Simulation summary

Crystal  Space group  Case  Method  Remark  Result
Sr2MnSi2O7 melilite  -  -  PBEsol+U  -  largest spin moment on one atom 4.588 μB
hafnium dodecaboride  Fm-3m  -  r²SCAN+SOC  -  density of states within about 0.4 eV of the Fermi level 0.093 states/eV per atom
Sr2Pb4TeSe5  C2  -  mBEEF  doubtful  mean electron mass 0.22 electron masses
MoNi2Si2  P4/mbm  (100) face, 13.4 Å thin film  HISS  -  density of states within about 0.2 eV of the Fermi level 0.287 states/eV per atom